First-principles data

Compound & Space group & Method & Stiffness coefficient c$_{11}$ [GPa] & Stiffness coefficient c$_{12}$ [GPa] & Stiffness coefficient c$_{13}$ [GPa] & Stiffness coefficient c$_{22}$ [GPa] & Stiffness coefficient c$_{23}$ [GPa] & Stiffness coefficient c$_{33}$ [GPa] \\
\hline
V$_{12}$ZnSn$_{3}$ intermetallic & Pmmm & DFT (r2SCAN) & 241 & 62.0 & 59.7 & 237 & 60.5 & 232 \\